DFT results

According to PET-OMat-S (machine-learned potential), V6NiPt (Pm-3) has a volume of 13 Å³ per atom.
At the GGA-PBEsol level, PbSe₂O₆ (P2₁/c) shows a volume of 16 Å³ per atom.
According to r²SCAN, CaSn₂ (Cmcm) has a volume of 28 Å³ per atom.
At the MS2 level, Ti6InGa (P-6m2) shows a volume of 17 Å³ per atom.
At the optB88-vdW level, Nb₂VMo (Fm3̄m) shows a volume of 16 Å³ per atom.
At the r2SCAN+rVV10 level, GeSb₂SeTe₃ (R3m) shows a volume of 30 Å³ per atom.
According to GGA-PBEsol, Si₃Se₄ (Pbam) (uniaxially strained by -1.6% along [010]) has a volume of 20 Å³ per atom.
According to GGA-PBEsol, Li₂ZrGeN₂O₂ (Pmm2) has a volume of 10 Å³ per atom.
At the r2SCAN0 level, LaYV₂O₈ (I4̄) shows a volume of 12 Å³ per atom.
At the GGA-PBEsol level, Rh6Al2B (Fm-3m) shows a volume of 13 Å³ per atom.
According to HSE, Pd₇Hg (Fm3̄m) has a volume of 16 Å³ per atom.
At the SCAN+rVV10 level, LaPdAs (I4₁md) shows a volume of 22 Å³ per atom.
At the r2SCAN+D3(BJ) level, Ga₄Al₃As₃Sb₄ (R3m) shows a volume of 26 Å³ per atom.
According to r2SCAN+D3(BJ), BaMgCu2 (R3m) has a volume of 25 Å³ per atom.
According to GGA-PBEsol, CuIn (P6₃/mmc) has a volume of 18 Å³ per atom.
At the PET-OMAD-S (machine-learned potential) level, W₈NbMo (P1̄) (biaxially strained by -1.5% in the (001) plane) shows a volume of 16 Å³ per atom.
At the r²SCAN level, LaLuZrGa₂ (I4̄m2) (under 2 GPa pressure) shows a volume of 24 Å³ per atom.
According to r2SCAN+D3(BJ), BaClBr (Pnma) has a volume of 33 Å³ per atom.
At the HSE level, Lu₂Zr₂O₇ pyrochlore shows a volume of 13 Å³ per atom.
According to rev-vdW-DF2, TaNbBi₂ (Pmm2) (biaxially strained by +2% in the (010) plane) has a volume of 24 Å³ per atom.
At the vdW-DF-cx level, TaPd5 (P2/m) shows a volume of 15 Å³ per atom.
According to r²SCAN, ScMo₅ (C2/m) (biaxially strained by +1.5% in the (001) plane) has a volume of 17 Å³ per atom.
According to r2SCAN+SOC, Hf2TiRh3 (P4/mmm) has a volume of 16 Å³ per atom.
According to SevenNet-0+D3(BJ) (machine-learned potential), Cs₂NaLuF₆ (Fm3̄m) has a volume of 18 Å³ per atom.